Calculated properties

Q: What does optB88-vdW//rev-vdW-DF2 give for breakdown of CCHC(CC)CHCHCC* into CCHCCHCHCC* and C2* on an Ru(0001) surface carrying a preadsorbed O layer of 7.9 atoms per nm² (1.02 nm² of surface per periodic cell) (remark: the same calculation in rev-vdW-DF2 missed its lab check on clean surfaces' barriers; the layer rearranges into a higher form than its reference, and a lower one may exist)?
A: The forward activation barrier from the adsorbed reactant is 1.54 eV, the transition-state energy relative to the separately adsorbed products is 0.68 eV and the change in transition-state energy from the clean surface, with both energies relative to the gas is 3.29 eV.

Q: What does RPBE//rev-vdW-DF2 give for the reaction H2* → 2 H* on Ir(111) precovered with 1.2 (MeCp) per nm² (1.61 nm² cell) (remark: a stray imaginary mode, so a lower structure may lie near; the saddle is mainly another motion than the bond's breaking)?
A: The forward activation barrier from the adsorbed reactant is 0.23 eV, the transition-state energy relative to the separately adsorbed products is 0.79 eV and the E_TS − E(gas-phase reactant) is 0.25 eV.

Q: What does RPBE//rev-vdW-DF2 give for the elementary step CH2CH* → CH2* + CH* on Si-terminated RhSi(011) in the MnP structure (b < a < c setting)?
A: The forward activation barrier from the adsorbed reactant is 1.91 eV.

Q: What does optB88-vdW//rev-vdW-DF2 give for the reaction Mo(CO)5* → Mo(CO)4* + CO* on Mo(111) (remark: the same calculation in rev-vdW-DF2 missed its lab check)?
A: The forward activation barrier from the adsorbed reactant is 0.07 eV.

Q: What does rev-vdW-DF2 give for the reaction Ti(CH3CH(CH3)O)(NH)* → Ti(CH3CH(CH3)O)N* + H* on N/Ti-terminated TiN(100) (remark: this method missed its lab check; the barrier may be too low, as DFT didn't follow the whole path; the top lies below the separated reactants or products)?
A: The forward activation barrier from the adsorbed reactant is 0.97 eV.

Q: What does optB88-vdW//rev-vdW-DF2 give for the elementary step Rh(PF3)* + * → Rh* + PF3* on Rh(111) (remark: the same calculation in rev-vdW-DF2 missed its lab check)?
A: The forward activation barrier from the adsorbed reactant is 0.15 eV.

Task: estimate the rev-vdW-DF2 result for the reaction Ni(CO)3* → Ni(CO)2* + CO* on Al/Ni-terminated NiAl(110) precovered with 5.3 Al(CH3) per nm² (0.94 nm² of surface per periodic cell) (remark: this method missed its lab check on clean surfaces' barriers; the barrier may be too low, as DFT didn't follow the whole path).
Answer: forward activation barrier from the adsorbed reactant 0.30 eV, transition-state energy relative to the separately adsorbed products 1.08 eV and change in transition-state energy from the clean surface, with both energies relative to the gas 0.23 eV

Q: What does RPBE//rev-vdW-DF2 give for the reaction Ti(C6H6)* → Ti* + C6H6* on Si-terminated C49-TiSi2(021) (axes a < c < b) (remark: only an estimate, as no saddle converged)?
A: The forward activation barrier from the adsorbed reactant is 1.70 eV.

Task: estimate the rev-vdW-DF2 result for the reaction Al(CH3CH(CH2)CH3)2(dmap)* → Al(CH3CH(CH2)CH3)(dmap)* + CH3CH(CH2)CH3* on Al-terminated θ-CuAl2(001) (dmap: 1-dimethylamino-2-propoxide) (remark: this method missed its lab check).
Answer: forward activation barrier from the adsorbed reactant 0.86 eV and E_TS − E(gas-phase reactant) -0.89 eV

Task: estimate the optB88-vdW//rev-vdW-DF2 result for the surface reaction CH3CH2CHCH2* → CH3CH2CHCH* + H* on the Si-terminated PtSi(011) surface (axes b < a < c) (remark: the same calculation in rev-vdW-DF2 missed its lab check).
Answer: forward activation barrier from the adsorbed reactant 1.67 eV and E_TS − E(gas-phase reactant) -0.16 eV

Q: What does rev-vdW-DF2 give for the reaction CH3NCH2* → CH3NCH* + H* on Cu(111) (remark: this method missed its lab check)?
A: The forward activation barrier from the adsorbed reactant is 1.07 eV and the E_TS − E(gas-phase reactant) is 0.29 eV.

Q: What does rev-vdW-DF2 give for dissociation of adsorbed cyclo[CH2CH2CH2CH2CH2CH] into cyclo[CH2CH2CH2CH2CHCH]* and H* on Ni(111) (remark: this method missed its lab check)?
A: The forward activation barrier from the adsorbed reactant is 0.37 eV.

Q: What does RPBE//rev-vdW-DF2 give for the reaction Mo(NH)Cl2* → Mo(NH)Cl* + Cl* on Mo/N-terminated β-Mo2N(001) (remark: the top lies below the separated reactants or products)?
A: The forward activation barrier from the adsorbed reactant is -0.01 eV.

Q: What does optB88-vdW//rev-vdW-DF2 give for the elementary step Ni(CH3N(CH3)CH2C(CH3)O)_ad → Ni_ad + CH3N(CH3)CH2C(CH3)O_ad on silicon-terminated NiSi2(111) (remark: the same calculation in rev-vdW-DF2 missed its lab check; the surface itself rearranges; an earlier saddle may be higher)?
A: The forward activation barrier from the adsorbed reactant is 0.56 eV.

Task: estimate the r2SCAN+rVV10//rev-vdW-DF2 result for the reaction Al(N(CH3)2)(EtCp)* → Al(N(CH3)2)* + (EtCp)* on Al/Ir-terminated IrAl(110) (remark: the same calculation in rev-vdW-DF2 missed its lab check).
Answer: forward activation barrier from the adsorbed reactant 0.48 eV

Q: What does rev-vdW-DF2 give for the decomposition of chemisorbed or physisorbed C2H4 to surface-bound CH2CH and H on Al/Sc-terminated Al3Sc(111) (remark: this method missed its lab check)?
A: The forward activation barrier from the adsorbed reactant is 1.01 eV and the E_TS − E(gas-phase reactant) is 0.02 eV.

Q: What does RPBE//rev-vdW-DF2 give for CH3CH2CH2CH* dissociation into CH3CH2CH2C* + H* on ScSi(010) (Sc/Si termination, c < a < b setting) (remark: the program warned about an electronic state)?
A: The forward activation barrier from the adsorbed reactant is 0.98 eV.

Task: estimate the rev-vdW-DF2 result for Al(C2H5)F2(ads) → Al(C2H5)F(ads) + F(ads) on Al-terminated Al3Ti(110) (remark: this method missed its lab check).
Answer: forward activation barrier from the adsorbed reactant 0.58 eV and E_TS − E(gas-phase reactant) -1.34 eV

Task: estimate the optB88-vdW//rev-vdW-DF2 result for the decomposition of chemisorbed or physisorbed CHC to surface-bound C2 and H on Hf/N-terminated HfN(100) (remark: the same calculation in rev-vdW-DF2 missed its lab check; the program warned about an electronic state).
Answer: forward activation barrier from the adsorbed reactant 1.52 eV

Task: estimate the optB88-vdW//rev-vdW-DF2 result for dissociation of adsorbed CH3NH2 into CH3NH* and H* on Si-terminated t-MoSi2(112) (tetragonal) (remark: the same calculation in rev-vdW-DF2 missed its lab check).
Answer: forward activation barrier from the adsorbed reactant 0.92 eV and E_TS − E(gas-phase reactant) -0.32 eV

Q: What does RPBE//rev-vdW-DF2 give for the Al(CH3)2ClF* → Al(CH3)ClF* + CH3* reaction on aluminum-terminated γ-TiAl(110)?
A: The forward activation barrier from the adsorbed reactant is 1.03 eV.